{"formula": "AgYPd2", "sg": "P4/mmm", "xc": "r²SCAN+rVV10", "formation enthalpy [eV atom⁻¹]": -0.61}
{"formula": "Rb2SnMg2Te4", "sg": "#12", "xc": "PET-OMat-S (machine-learned potential)", "wavenumber of the lowest-lying optical phonon at the Brillouin zone centre (negative if imaginary) [cm⁻¹]": 30.65}
{"formula": "AuCuAl2O4", "sg": "#187", "xc": "hybrid DFT (HSE06)", "theoretical direct gap E_g,dir [eV]": 2.871}
{"formula": "GaBNP", "sg": "P3m1", "case": "-1.2% biaxial strain in the (0001) plane", "xc": "DFT-PBEsol", "electron effective mass [mₑ]": 0.24}
{"formula": "Zn6MgS6Se", "sg": "#160", "xc": "PET-OMat-S (machine-learned potential)", "c44 [GPa]": 23.63, "Hill-averaged Poisson ratio": 0.303, "aggregate compressional wave velocity V_P [km/s]": 5.189, "aggregate shear-wave velocity V_S [km/s]": 2.760, "Debye temperature (elastic) [K]": 332.4}
{"formula": "CaCuB", "sg": "#187", "xc": "hybrid DFT (HSE06)", "remark": "doubtful", "average Fermi velocity [10⁵ m/s]": 6.275}
{"formula": "DyMn2GeSi", "sg": "I4mm", "case": "on the lattice of LaMn2GeSi", "xc": "DFT-PBEsol", "total magnetic moment per atom [μB per atom]": 1.73}
{"formula": "La2InTe", "sg": "P4/mmm", "xc": "DFT-PBEsol", "formation enthalpy [eV atom⁻¹]": -0.96}
{"formula": "AgCuAl2Te4", "sg": "#82", "xc": "CAM-B3LYP", "theoretical direct gap E_g,dir [eV]": 4.547}
{"formula": "AgAuSn", "sg": "#107", "xc": "DFT-PBEsol", "unit-cell edge length a [angstrom]": 3.674, "c-axis length [angstrom]": 8.566, "ρ_calc [g/cm3]": 12.17, "average nearest-neighbor distance [angstrom]": 2.825}
{"formula": "CsRbCaFI3", "sg": "#44", "xc": "DFT (r2SCAN)", "remark": "without LO-TO splitting", "highest Γ-point phonon frequency [cm⁻¹]": 344}
{"formula": "Cu5Ga", "sg": "#65", "xc": "r²SCAN+D3(BJ)-ATM", "DOS within ~0.2 eV of E_F [states/eV per atom]": 0.303}
{"formula": "CaMgZn2Cd", "sg": "#119", "xc": "SG4", "wavenumber of the lowest-lying optical phonon at the Brillouin zone centre (negative if imaginary) [cm⁻¹]": 97.43}
{"formula": "CsInTe2", "sg": "#119", "xc": "DFT (r2SCAN)", "theoretical band gap [eV]": 1.01, "observed": "CsInTe2 (I4/mcm): band gap 2.16 eV"}
{"formula": "eta-AuSn4", "sg": "#68", "xc": "DFT (r2SCAN)", "longest Au bond length in the first coordination shell [angstrom]": 2.902}
{"formula": "In3AlSb2As2", "sg": "R3m", "case": "-2.4% biaxial strain in the (0001) plane", "xc": "BEEF-vdW", "DOS within ~0.2 eV of E_F [states/eV per atom]": 0.051, "ΔE vs. the undeformed cell [meV per atom]": 10.56, "average in-plane stress (tensile positive) [GPa]": -2.280}
{"formula": "Hf3Ni2Cu", "sg": "#123", "xc": "optB86b-vdW", "formation enthalpy [eV atom⁻¹]": -0.33}
{"formula": "Cu2CdTiS2Se2", "sg": "C2", "xc": "DFT (r2SCAN)", "average volume per atom [Å3/atom]": 21.6}
{"formula": "ordered Mg0.25Cd0.25Zn0.5S", "sg": "#8", "xc": "SevenNet-0+D3(BJ) (machine-learned potential)", "formation enthalpy [eV atom⁻¹]": -0.97}
{"formula": "Sr2Sc2O5", "sg": "#12", "xc": "M06-SX", "theoretical direct gap E_g,dir [eV]": 5.402}
{"formula": "TaAu", "sg": "Cmme", "xc": "WC", "average volume per atom [Å3/atom]": 17.3}
{"formula": "Zn3AgAl2", "sg": "#6", "xc": "DFT-PBEsol", "ρ_calc [g/cm3]": 6.416, "average nearest-neighbor distance [angstrom]": 2.609, "average distance between Ag and its 12 nearest neighbours [angstrom]": 2.808, "average distance between Zn and its 12 nearest neighbours [angstrom]": 2.806}
{"formula": "ZrMn2Co2Cu", "sg": "Imm2", "xc": "DFT-PBEsol", "remark": "not the ground state", "Hill-averaged Poisson ratio": 0.321, "aggregate compressional wave velocity V_P [km/s]": 5.821, "aggregate shear-wave velocity V_S [km/s]": 2.990, "Debye temperature (elastic) [K]": 430.9}
{"formula": "ordered Mg0.5Zn0.5S0.75Te0.25", "sg": "#160", "case": "+0.75% biaxial strain in the (0001) plane", "xc": "M05", "theoretical band gap [eV]": 2.22}